First-principles data

Q: What does scalar-relativistic r2SCAN give for a free pair of neutral cobalt and nickel atoms (lowest-lying state found, unrestricted orbitals)?
A: The net number of unpaired spins (0.8 Å apart) is 3, the net number of unpaired spins (0.9 Å apart) is 3, the net number of unpaired spins (1 Å apart) is 3, the net number of unpaired spins (1.1 Å apart) is 3, the net number of unpaired spins (1.2 Å apart) is 3 and the net number of unpaired spins (1.3 Å apart) is 3.

Task: estimate the PBE0-D3(BJ)//ωB97X-D3(BJ) result for the product complex of the gas-phase ligand exchange Ru(CH3)Cp(CO)2 + AlH3 → RuHCp(CO)2 + AlH2(CH3) (in the singlet electronic state) (remark: not checked against measurements).
Answer: enthalpy at 298 K relative to the separated reactants -132.9 kJ/mol

Task: estimate the r2SCAN + T-matrix result for a Sb substitutional on C in zinc blende silicon carbide (defect charge of +1) (remark: not checked against measurements; the defect's scattering is probably a little low; a weak resonance can come from the cell's size).
Answer: resonant phonon-scattering frequency 4.1 THz

Task: estimate the r2SCAN with semicore states result for an O atom (bonded to 2 In and 1 Ga at 1.85 to 2.19 Å) in non-crystalline In–Ga–Zn oxide with [In]:[Ga]:[Zn] = 2:2:1 (non-defective cell, melt-quench realization 1) (remark: such values missed their lab check; a learned potential made the glass).
Answer: quadrupole coupling C_Q of ¹⁷O 3.47 MHz

Task: estimate the HSE06+rVV10 on r2SCAN+rVV10 geometries result for individual V atom on a free-standing 1H-MoS2 membrane with a single-atom Mo vacancy (remark: not checked against measurements; leaving the opening costs more).
Answer: barrier to pass through the sheet from its deepest site 5.79 eV

Q: What does r2SCAN+rVV10 give for the etch step CF4(g) → CF3 (on 1 O and 1 Ti) + F (on 1 Ti) (CF4 breaking its C-F bond) on bare (110) surface of rutile TiO2 (lateral cell area of 1.15 nm²) (remark: sensitive to the slab's thickness)?
A: The Bader charge of the reacting Ti atom at the transition state is 2.41 e, the Bader charge of the reacting O atom at the transition state is -1.10 e, the Bader charge of the reacting C atom at the transition state is 2.61 e and the Bader charge of the reacting F atom at the transition state is -0.67 e.

Q: What does r2SCAN+rVV10 give for SiH4 on clean β-Ga2O3(010) (molecularly adsorbed at 0.73 per nm²) (remark: not checked against measurements; partly dissociated, with a bond stretched by over 18%; the surface is metastable, as it has a lower form; at best metastable, as a reacted form is lower in r2SCAN+rVV10)?
A: The adsorption energy (negative if bound) is -1.54 eV.

Q: What does RPBE//rev-vdW-DF2 give for the N2 adsorbate on Mo(321) (remark: the same calculation in rev-vdW-DF2 missed its lab check)?
A: The adsorption energy (negative if bound) is -0.99 eV and the formation energy (against NH3(g) and H2(g)) is 0.62 eV.

Q: What does LAK on r2SCAN geometries give for an O atom (bonded to 2 Ga and 1 Zn at 1.83 to 1.95 Å) in non-crystalline Ga-Zn oxide of metal composition Ga:Zn = 2:1 (non-defective cell, melt-quench realization 1) (remark: such values missed their lab check; a learned potential made the glass)?
A: The quadrupole coupling C_Q of ¹⁷O is 5.11 MHz.

Q: What does optB88-vdW//rev-vdW-DF2 give for the reaction CuCl* → Cu* + Cl* on Al-terminated θ-CuAl2(001) precovered with 6.8 CH3 per nm² (simulation cell of 1.46 nm² in the surface plane) (remark: this method puts whole depositions too far uphill; the surface itself rearranges; the layer rearranges into a higher form than its reference, and a lower one may exist; an adsorbed state may be short-lived; an adsorbed atom has sunk below the surface)?
A: The reaction energy (each species adsorbed separately) is -0.47 eV.

Task: estimate the r²SCAN result for a Ni substitutional on Mo in dimolybdenum nitride (I41/amd).
Answer: Bader charge of Ni 0.28 e, magnetic moment of Ni 0.0 μB, relaxation volume -2.2 Å³ and shortest Ni-N distance 1.99 Å

Task: estimate the HSE result for a Te substitutional on Si in FeSi-type ruthenium monosilicide (P213) (remark: a further charge may be stable; this method missed its lab check).
Answer: highest stable charge 2 e and lowest stable charge 0.00 e

Task: estimate the ωB97X-D3(BJ) result for the activated complex through which WCl6 and SiH(CH3)3 exchange ligands in the gas phase to form WHCl5 and SiCl(CH3)3 (singlet reaction channel).
Answer: W-Cl distance (breaking bond) 2.48 Å, W-Cl Mayer bond order (breaking bond) 0.74, Si-H distance (breaking bond) 1.68 Å, Si-H Mayer bond order (breaking bond) 0.34, W-H distance (forming bond) 1.76 Å and W-H Mayer bond order (forming bond) 0.51

Task: estimate the PBEsol on rescaled r2SCAN geometries result for the B–vacancy complex in rhodium (Fm-3m) (B with 5 Rh neighbors, incl. vacancy formation, μ_B from α-rhombohedral B) (remark: not checked against measurements).
Answer: solution energy (without zero-point energy) 1.23 eV

Q: What does LAK on r2SCAN geometries give for an O atom (bonded to 2 In and 1 Ga; 2.82 Å from the defect) at an O vacancy holding one H (charge +1; as H on metal; the missing O was bonded to 3 In; nearest metals In at 2.0 Å, In at 2.5 Å, Zn at 2.8 Å, In at 2.9 Å and In at 3.3 Å) in non-crystalline In–Ga–Zn oxide with [In]:[Ga]:[Zn] = 4:2:3 (remark: such values missed their lab check; a learned potential made the glass)?
A: The quadrupole coupling C_Q of ¹⁷O is 4.41 MHz.

Task: estimate the rev-vdW-DF2 result for surface decomposition of SiClI3* to SiI3* + Cl* on the Si termination of tetragonal-phase MoSi2(112) (remark: this method missed its lab check; the barrier may be far too high, as the path may not begin at the reactant's lowest pose; DFT didn't follow the whole path; an earlier saddle may be higher).
Answer: energy of the transition state relative to the gas-phase reactant -1.13 eV

Q: What does r2SCAN+rVV10//rev-vdW-DF2 give for an adlayer of iPr-amd on Ni/Si-terminated NiSi(111) (1.54 nm² cell, iPr-amd: N,N'-diisopropylacetamidinate) (remark: not checked against measurements)?
A: The mean formation energy per adsorbate (0.6 per nm², against CH4(g), NH3(g) and H2(g)) is 5.25 eV, the mean formation energy per adsorbate (1.3 per nm², against CH4(g), NH3(g) and H2(g)) is 5.50 eV, the mean formation energy per adsorbate (1.9 per nm², against CH4(g), NH3(g) and H2(g)) is 5.87 eV and the mean formation energy per adsorbate (2.6 per nm², against CH4(g), NH3(g) and H2(g)) is 6.63 eV.

Task: estimate the PBEsol on rescaled r2SCAN geometries result for a freestanding NW (wire axis ∥ [10-10], D = 1.15 nm) of ruthenium (P63/mmc) (temperature 300 K, axial current flow, 36 atoms in the 1D unit cell) (remark: not checked against measurements; functionals differ widely on its moments).
Answer: ballistic conductance (Fermi level shifted by -0.2 eV) 8.19 G₀, ballistic conductance (Fermi level shifted by -0.1 eV) 8.12 G₀, ballistic conductance (Fermi level shifted by +0.1 eV) 7.56 G₀ and ballistic conductance (Fermi level shifted by +0.2 eV) 9.77 G₀

Task: estimate the ωB97M-V/SMD//B3LYP-D4 with 12 explicit outer waters plus a DLPNO-CCSD(T) correction found without them result for the aqueous equilibrium [Co(H2O)6]³⁺ + H2PO4⁻ ⇌ [Co(H2PO4)(H2O)5]²⁺ + H2O (ligand, in any protonation state: phosphate) (remark: the same calculation in ωB97M-V/SMD missed its lab check; the method's mean absolute error on like measurements is 2.3 log units; a structure keeps a stray imaginary mode).
Answer: log10 of the binding constant at 25 °C 3.7

Q: What does CCSD(T)//ωB97X-D3(BJ) give for electron ionization of gaseous Ru(CO)3 with neutral loss of Ru(CO)2 to leave CO⁺ and 2 free electrons (remark: not checked against measurements)?
A: The thermochemical threshold energy at 0 K is 15.57 eV.

Task: estimate the HSE06 on r2SCAN geometries result for an In atom (neighbours O at 2.16, 2.20, 2.24, 2.24 and 2.28 Å; H at 1.91 Å; nearest metal Zn at 3.28 Å; 1.91 Å from the defect) at an O vacancy holding two H (charge +1; as two H on metals; the missing O was bonded to 2 In and 2 Zn; nearest metals Zn at 2.1 Å, In at 2.3 Å, In at 2.5 Å, In at 3.0 Å and Zn at 3.3 Å) in non-crystalline In-Zn oxide of metal composition In:Zn = 2:1 (remark: a learned potential made the glass; the structure isn't a minimum in HSE06; this form is never the stable one in HSE06).
Answer: net s spin on the atom (in its PAW sphere) -0.008 electrons, net p spin on the atom (in its PAW sphere) 0.002 electrons and net d spin on the atom (in its PAW sphere) 0.012 electrons

Task: estimate the rev-vdW-DF2 result for one Mo atom filling a single Ir vacancy 2.3 Å beneath the Al/Ir-terminated (110) facet of IrAl (remark: this method missed its lab check on pure metals).
Answer: substitution energy (Mo taken from solid Mo, Ir returned to solid Ir) 2.36 eV and segregation energy (from the like site 4.4 Å deep, negative if this site is favored) 0.20 eV

Task: estimate the LC-ωPBE result for an O_3≡Si• defect near the interface of SiO2 on the polar faces of 4H-SiC (4.6 Å into the amorphous SiO2 from interface 1, the Si face, (0001), of 4H-SiC against SiO2, total charge 0, reaction: Si• + H2O → Si-OH + H) (remark: one path at one site in one model; a higher saddle may be missing; not checked against measurements).
Answer: forward barrier 1.09 eV and reverse barrier 1.64 eV

Q: What does optB88-vdW//r2SCAN+rVV10 give for the reaction Ru(dmbd)(CO)3 → Ru(dmbd)(CO)2* + CO* (Ru(dmbd)(CO)3 = tricarbonyl(2,3-dimethylbutadiene)ruthenium) at a full inhibitor layer of butylphosphonic acid (bound by BuPO3H2 → PC4H10O3* + ½ H2; 5.4 per nm²) on bare Cu(111) surface (lateral cell area: 1.48 nm²) (remark: not checked against measurements; a surface atom is drawn up, over an unknown barrier; from a constrained structure, not a true saddle; the inhibitors move aside, over an unknown barrier)?
A: The transition-state energy (relative to the separated reactants) is 3.01 eV and the activation barrier (from the adsorbed state) is 3.61 eV.